First-principles data

We ran HSE06 on r²SCAN geometries on a Ga atom (bonded to 4 O; 2.96 Å from the defect) at interstitial H (charge -1; as H on metal; nearest metals Zn at 1.6 Å, Zn at 1.7 Å, Zn at 2.8 Å, Ga at 3.0 Å and Zn at 3.1 Å) in amorphous GaZnO_x (Ga/Zn = 2/1) (remark: such values missed their lab check; a learned potential made the glass; usually not the lowest form at this charge) and found that its ⁷¹Ga QCC (C_Q) is 13.5 MHz.

We ran LAK on r²SCAN geometries on a Ga atom (bonded to 4 O and 1 H; to 4 O without the defect; 1.79 Å from the defect) at an O vacancy holding one H (charge -1; as H on metal; the missing O was bonded to 2 Ga and 1 Zn; nearest metals Ga at 1.6 Å, Ga at 1.6 Å, Zn at 2.3 Å, Ga at 2.9 Å and Ga at 3.1 Å) in amorphous GaZnO_x (Ga/Zn = 5/1) (remark: such values missed their lab check; a learned potential made the glass; metals trap two of the electrons) and found that its ⁷¹Ga QCC (C_Q) is -17.5 MHz.

When a Ga atom (bonded to 4 O and 1 H; to 4 O without the defect; 2.04 Å from the defect) at interstitial H (charge -1; as H on metal; nearest metals Zn at 1.7 Å, Ga at 2.0 Å, In at 2.2 Å, In at 2.3 Å and Zn at 2.9 Å) in amorphous oxide with a metal composition of In:Ga:Zn = 2:3:1 is calculated with LAK on r²SCAN geometries (remark: such values missed their lab check; a learned potential made the glass; usually not the lowest form at this charge), the ⁷¹Ga QCC (C_Q) is 14.0 MHz.

We ran HSE06 on r²SCAN geometries on a Ga atom (bonded to 5 O at 1.83 to 2.18 Å) in amorphous InGaO_x (In/Ga = 1/5) (non-defective cell, melt-quench realization 3) (remark: such values missed their lab check; a learned potential made the glass) and found that its ⁷¹Ga QCC (C_Q) is -20.8 MHz.

When a Ga atom (bonded to 4 O; 3.38 Å from the defect) at an O vacancy (charge 0; the missing O was bonded to 3 Ga; nearest metals Ga at 1.5 Å, Ga at 1.6 Å, Ga at 2.1 Å, Ga at 3.2 Å and Ga at 3.4 Å) in amorphous Ga2O3 (a-Ga2O3) is calculated with LAK on r²SCAN geometries (remark: such values missed their lab check; a learned potential made the glass), the ⁷¹Ga QCC (C_Q) is 19.8 MHz.

We ran HSE06 on r²SCAN geometries on a Ga atom (bonded to 4 O; 3.39 Å from the defect) at an O vacancy holding one H (charge -1; as H on metal; the missing O was bonded to 1 In and 2 Ga; nearest metals Ga at 1.8 Å, Ga at 2.0 Å, In at 2.5 Å, Zn at 3.3 Å and Ga at 3.4 Å) in amorphous oxide with a metal composition of In:Ga:Zn = 1:4:1 (remark: such values missed their lab check; a learned potential made the glass; it may ionize in a larger cell; metals trap two of the electrons, and in HSE06 such forms are almost never as stable as charge +1) and found that its ⁷¹Ga QCC (C_Q) is 28.0 MHz.

We ran DFT (r2SCAN) on a Ga atom (neighbours O at 1.82, 1.86 and 1.90 Å; H at 1.53 Å; nearest metal In at 3.00 Å; 1.53 Å from the defect) at an O vacancy holding one H (charge -1; as H on metal; the missing O was bonded to 2 In and 2 Ga; nearest metals In at 1.6 Å, In at 2.0 Å, Ga at 2.2 Å, Ga at 3.0 Å and Ga at 3.3 Å) in amorphous In-Ga oxide (In:Ga = 2:1) (remark: such values missed their lab check; a learned potential made the glass; it may ionize in a larger cell; metals trap two of the electrons, and in HSE06 such forms are almost never as stable as charge +1; includes a lasting rearrangement of the glass) and found that its ⁷¹Ga QCC (C_Q) is 24.4 MHz and its quadrupolar asymmetry is 0.62.